hybrid DFT (HSE06) gives ZnO (P63mc) a computed minimum vertical gap between the valence and conduction bands of 2.43 eV. When ZnO (wurtzite, P63mc) is measured, the band gap is 3.2 eV.
r²SCAN+rVV10 gives Sb2SeCl (R-3m, No. 166) a formation energy from the elements of -0.43 eV per atom.
DFT (r2SCAN) predicts that Ga2Sr2GeO7 (P21, No. 4) has a formation energy from the elements of -2.52 eV per atom.
r²SCAN's bands fitted to HSE06's (with spin-orbit coupling) gives 2H-InSe (P63/mmc, No. 194) a HSE06+SOC band gap of the bands used of 1.19 eV.
DFT (r2SCAN) predicts that TiSc4N5 (I4/m, No. 87) has a lowest principal plasma energy of 3.91 eV, a middle principal plasma frequency normalised by the highest of 0.92, a fraction of incident solar radiation absorbed by a flat surface of 61 %, a visible light transmission (VLT) at 200 nm film thickness of 11 %, a LSPR quality factor −ε′/ε″ (λ = 555 nm) of 0.00 and a reflectance at 555 nm of 24 %.
r²SCAN+rVV10 gives AlKSb4 (Pnma, No. 62) a bulk modulus B of 26 GPa.
DFT (r2SCAN) predicts that ScBiO3 (R3c, No. 161) has a computed minimum vertical gap between the valence and conduction bands of 3.69 eV.
DFT (r2SCAN) predicts that ordered In0.4Ga0.6 (R-3m, No. 166) has a magnetic moment per atom of 0.00 Bohr magnetons per atom.